Calculated properties

1. gas-phase reaction Zn(OH)2 → Zn(OH) + OH: ωB97M-V//PBE0-D3(BJ) (remark: not checked against measurements) BDE at 298 K 410.1 kJ mol⁻¹, G(products) − G(reactants) at 298 K and 1 bar 367 kJ mol⁻¹, G(products) − G(reactants) at 500 K and 1 bar 337 kJ mol⁻¹, G(products) − G(reactants) at 700 K and 1 bar 308 kJ mol⁻¹
2. thermal atomic layer deposition of CoSi2 from Co(CH2CHCH2)(CO)3 followed by SiH3N(CH3)2 on the Si-terminated CoSi2(111) surface, doses: 10 Pa for 2 s then 100 Pa for 10 s, with 5 s purges: a mean-field microkinetic model on r²SCAN+rVV10//rev-vdW-DF2 (worse than guessing on published processes) (remark: this model missed its lab check; growth from the precursor alone may be false; the model has no sink for the precursor's carbon, so any that stays limits growth; no growth of CoSi2, with solid C favoured; that may be false, as this functional puts deposition too far uphill; not yet steady) net growth per cycle of cobalt at a deposition temperature of 100 °C 0.039 atoms/nm², net growth per cycle of silicon at a deposition temperature of 100 °C 0.071 atoms/nm²
3. a-HfO2 with a surface OH coverage of 6.7 per nm², reaction OH* + toluidine → C7H8N* + H2O (toluidine = p-toluidine), 1.19 nm² cell: r²SCAN+rVV10 (remark: one patch of a glass that a learned potential made) Bader partial charge on the reacting Hf atom in the transition-state structure 2.72 e, Bader partial charge on the reacting O atom in the transition-state structure -1.26 e, Bader partial charge on the reacting N atom in the transition-state structure -1.33 e, Bader partial charge on the reacting H atom in the transition-state structure 0.59 e
4. the gas-phase ion-pair formation e⁻ + SiHMeCl2 → SiHCl2⁻ + CH3⁺ + e⁻: CCSD(T)//ωB97X-D3(BJ) (remark: not checked against measurements) thermochemical threshold Eth(0 K) 11.43 eV
5. bare a-Al2O3, MoF6 adsorbed, 1.11 nm² cell, gas at 10 Pa: transition-state theory on optB88-vdW//r²SCAN+rVV10 (remark: not checked against measurements; one patch of a glass that a learned potential made; the adsorbed molecule has a nearly broken bond) common logarithm of the fraction of sites occupied by the intact molecule at equilibrium at 250 °C, disregarding reactions 0.0
6. surface reaction Si2H6_ads → SiH3SiH2_ads + H_ads on Ir(111) with 7.8 × 10¹⁴ cm⁻² of preadsorbed F, 1.03 nm² cell: RPBE//rev-vdW-DF2 (remark: no saddle was found on the path; a reactant or product has no intact minimum; further bonds break past the saddle) highest energy on the proposed pathway, relative to the vapour-phase reactant -0.07 eV
7. 4H-SiC (space group P63mc), Pt on C's site, 4H polytype, quasi-cubic (k) C site, neutral, averaged over directions: PBEsol (partly with r²SCAN force constants) + T-matrix and Boltzmann transport (remark: the same calculation in r2SCAN missed its lab check; from a small supercell, whose images affect the defect strongly) phonon thermal conductivity at room temperature and a defect density of 1 × 10¹⁷ cm⁻³ 419 W m⁻¹ K⁻¹, lattice thermal conductivity (LTC) with 1 × 10^18 defects/cm^3 at room temperature 385 W m⁻¹ K⁻¹, 300 K lattice thermal conductivity at a defect density of 1E19 cm-3 269 W m⁻¹ K⁻¹, 300 K lattice thermal conductivity at a defect density of 1E20 cm-3 105 W m⁻¹ K⁻¹
8. interstitial O in amorphous Ga-Zn-O with an Ga/Zn atomic ratio of 5/1, at a site where it rests at charge 0 as a peroxide ion, with O bonded to Ga at 1.94 Å, Ga at 2.03 Å, and O bonded to Ga at 1.91 Å, Ga at 2.08 Å: HISS (remark: a learned potential made the glass; not checked against measurements, and a related check on crystals missed; a single hole may be bound too weakly; one site in one model; a lower form of another sort isn't counted) effective electron correlation energy (U) -1.16 eV
9. zinc- and molybdenum-codoped wurtzite GaN, with 6.25% and 2.08% of cation sites occupied, respectively, stress-free, one quasi-random Ga44Zn3MoN48 cell: LDA (remark: not checked against measurements) piezoelectric coupling coefficient kt^2 1.7 %
10. the gas-phase dissociative electron attachment e⁻ + ReO2(OMe) → ReO2⁻ + OCH3: PBE0-D3(BJ)//ωB97X-D3(BJ) (remark: not checked against measurements) thermochemical threshold Eth(0 K) 2.26 eV
11. third transition state in the aqueous cleavage of the Ge-O bond of Ge(OH)3-OGe(OH)3 (a cluster model of GeO2) by H2O2 (keeping its O-O bond), 3 further explicit waters, etchant at 1 mol/L, associative path; at this point: Ge-O breaks: ωB97M-V/SMD//B3LYP-D4 Ge–O(leaving group) Wiberg bond index 0.17, IAO partial charge of the central Ge 1.76 e, charge of the departing O atom in the intrinsic atomic orbital basis -0.83 e
12. B2 Ge1 Mg2 Rh5 (space group #127), r2SCAN structure: HSE06 + Boltzmann transport with a constant mean free path (remark: the same calculation in r2SCAN missed its lab check) weak-field ordinary Hall coefficient at 295 K with the magnetic field along the a axis 11.2 ×10⁻¹⁰ m³/C, low-field ordinary Hall coeff. (295 K, B ∥ c, n-type negative) 14.3 ×10⁻¹⁰ m³/C, ordinary Hall effect (OHE) coefficient averaged over orientations at 295 K (weak field, negative for electrons) 12.2 ×10⁻¹⁰ m³/C
13. fluorine-covered α-cristobalite SiO2(101) at 4.9 F atoms/nm², etch step (*O)2SiF2 + FNO(g) → (*O)SiF3 + *ONO (FNO breaking the Si-O back bond; once the site has reacted with 1 HF), 1.63 nm² cell: transition-state theory on HSE06-D3(BJ)//r²SCAN+rVV10 (remark: r2SCAN+rVV10 missed its lab check on barriers; a lower path may exist) base-10 logarithm of the reaction rate in s⁻¹ per unoccupied site, starting from the gaseous reactant at 1 Torr and 25 °C -10.1, base-10 logarithm of the reaction rate in s⁻¹ per unoccupied site, starting from the gaseous reactant at 1 Torr and 250 °C -5.5, base-10 logarithm of the reaction rate in s⁻¹ per unoccupied site, starting from the gaseous reactant at 1 Torr and 600 °C -2.9, log₁₀ of the surface reaction rate constant k (s⁻¹) from the adsorbed state at 25 °C -1.3
14. elementary step *CH2OH → *HCHO + *H on the Ni/Si-terminated (010) facet of NiSi in the cell setting with b < a < c: rev-vdW-DF2 (remark: this method missed its lab check) activation energy (Ea) relative to the adsorbed reactant state 0.35 eV
15. transition state of the gas-phase ligand exchange SiH2Cl2 + Al(N(CH3)2)3 → SiHCl2N(CH3)2 + AlH(N(CH3)2)2, singlet path, step 1 of 2: ωB97X-D3(BJ) absolute frequency of the imaginary mode 21 cm-1, Si–Al bond length (additional bond between the reactants) 2.72 Å, Mayer bond order (MBO) of the additional Si–Al bond linking the reactants 0.22, total Hirshfeld charge of the reactant 1 fragment -0.16 e
16. bare RuAl(110) surface, Ga atom (bonded to 2 C, and to 2 Ru and Al of the surface) of intact adsorbed GaEt3, coverage 1.00 per nm²: r²SCAN on r²SCAN+rVV10 geometries (remark: partly dissociated, with a bond stretched by over 18%; at best metastable, as a reacted form is lower) ground-state Bader charge of Ga 0.81 e, Bader charge on core-ionised Ga, counting the hole's positive charge 0.83 e, screening electrons gained by the adsorbate with the core hole (Bader count, which overstates charge transfer) 0.86
17. amorphous In-Ga oxide (In:Ga = 3:1), In atom (with a share of the trapped electrons; neighbours O at 2.13, 2.21, 2.27 and 2.27 Å; nearest metal In at 2.72 Å; 5.64 Å from the defect) at interstitial H (charge -1; as a hydroxyl; nearest metals In at 2.6 Å, In at 2.6 Å, In at 2.6 Å, In at 2.8 Å and In at 3.1 Å): r2SCAN (remark: a learned potential made the glass; it may ionize in a larger cell; metals trap two of the electrons, and in HSE06 such forms are almost never as stable as charge +1; includes a lasting rearrangement of the glass) additional s electron count in the atom's sphere compared with its defect-free value 0.23
18. bcc Mo(110) / 4 atomic planes of bcc Ta(110) / bcc W(110) junction, listed from the bottom up, strained by up to 2.7%, close-packed rows parallel: PBEsol with spin–orbit coupling + Landauer transport (remark: the same calculation in r2SCAN missed its lab check on sharp joins of pure metals; an idealized interface) RA 1.45 fΩ m², average electron reflection coefficient, incident from the bottom Mo 66.4 %, ⟨R⟩ for electrons impinging from the top W lead 45.5 %, Landauer conductance per unit area 0.3849 ×10¹⁵ S/m²
19. substrate-free ZrO2 film with a thickness of 6 cation layers, cut parallel to the (010) plane of the polar Pca21 crystal, polar axis c, 1×2 cell, bare: one-shot HSE06 on r²SCAN+rVV10 orbitals and geometries (remark: not checked against measurements) surface energy per unit area (mean of both faces) 1.69 J m⁻², energy measured from that of the bulk P21/c monoclinic structure 534.9 meV per cation, energy of the parent bulk crystal relative to the bulk monoclinic (P21/c) phase 62.4 meV per cation
20. uncovered (0001) face of cobalt, S atom (in F4S; bonded to 4 F) of reacted SF6 (split into F4S (on Co) and 2 × F (on Co)), coverage 1.19 per nm²: PBEsol ΔSCF on r²SCAN+rVV10 geometries (remark: its lab check passed, but had no case like this; other products may be lower) Fermi-referenced S 2p3/2 XPS binding energy calibrated to a single measured peak 167.99 eV
21. clean (0001) facet of Ru, (cyclopentadienyl)tris(dimethylamido)hafnium adsorbed on a full inhibitor layer of pyridine (bound by pyridine → pyridine*; 2.5 per nm²), less one molecule per cell,, 1.57 nm² cell: r²SCAN+rVV10 minimum C(molecule)–Ru(surface) distance 2.18 Å, h(Hf) of the precursor above the uppermost heavy atom of the unperturbed layer 2.1 Å, Bader charge of the adsorbate -0.33 e
22. otherwise H-passivated Si(001)-(2×1) surface, band of the Ge-H stretch of GeH bonded to three Si (one mode per cell) at the reacting site before the step I* + H* → HI(g) (at facing atoms of two dimer rows (Si-I and Ge-H)), 2.4 nm² cell: r²SCAN+rVV10 average interatomic distance in the bonds that stretch 1.536 Å, k∥ (Cartesian, interatomic, along the bond) 15.3 eV/Å²
23. a-InGaZnO4 (low density, 4.75 g/cc), Zn atom (neighbours O at 1.85, 1.85 and 2.09 Å; H at 1.68 Å; nearest metal Ga at 3.10 Å; 1.68 Å from the defect) at interstitial H (charge 0; as H on metal; nearest metals Zn at 1.7 Å, Ga at 2.0 Å, Zn at 3.3 Å, Zn at 3.7 Å and In at 3.7 Å): r2SCAN (remark: a learned potential made the glass; the structure isn't a minimum in HSE06; the isotropic part lacks core polarization; this form is never the stable one in HSE06) a_iso(⁶⁷Zn) -73.0 MHz, smallest-magnitude ⁶⁷Zn A-tensor principal component -61.0 MHz, principal ⁶⁷Zn HFCC (middle in magnitude) -63.0 MHz, principal value of A(⁶⁷Zn) with the largest magnitude -96.0 MHz
24. gas-phase reaction B(OMe)3 + H2O → B(OH)(OMe)2 + MeOH: PBE0-D3(BJ) modulus of the imaginary harmonic frequency of the transition structure 1202 cm-1, breaking O-H bond length in the transition state 1.202 Å, breaking B-O bond length in the transition state 1.581 Å, O-H distance of the forming bond at the TS 1.223 Å, B-O distance of the forming bond at the TS 1.600 Å